Computed values

beta-H₂NiO₂ | rVV10 | net moment: 0.40 μB/atom